With HSE, we obtain for rutile titanium dioxide a calculated lowest direct bandgap of 3.372 eV. As measured, it has a smallest direct gap of 3.2 eV (rutile).
Calculations on Zn2SSe (Cm) with LDA yield a calculated lowest direct bandgap of 1.471 eV.